| Compound | Space group | Case | Method | Mean Ta–neighbor distance (6 nearest neighbors) [Å] |
|---|---|---|---|---|
| ordered Ta0.5Nb0.5N | Imm2 | (1+1) SL | PBE | 2.230 |